{"formula": "Cl5 Co1 F1 Sn1", "sg": "#1", "case": "at 0.5 GPa", "xc": "HISS", "calculated bandgap [eV]": 4.33}
{"formula": "Pd1 Rh1 Ta2", "sg": "#123", "xc": "r2SCAN", "formation energy [eV atom⁻¹]": -0.39}